DFT results

r2SCAN gives tetragonal Ti2RuC in I4mm a density of 6.77 g/cm³, an energy above competing phases of 125 meV/atom, a cohesive energy of 6.60 eV/atom and a states at Fermi level of 0.07 per eV per atom.
PBE gives cubic TiTc3 in Fm-3m a density of 9.63 g/cm³, an energy above competing phases of 49 meV/atom, a cohesive energy of 6.71 eV/atom and a states at Fermi level of 0.80 per eV per atom.